Simulation summary

## V4CP2 (P-62m)
PET-OMAD-S (machine-learned potential) results
volume per atom: 11 Å³ per atom